LDA run on PbZn3Se2Te2 (R3m) finished: hole effective mass mh* harmonically averaged over directions = 0.365 m0